W2TaMo [Ama2]; DFT (PBE); density of states within about 0.4 eV of the Fermi level 0.701 states/eV per atom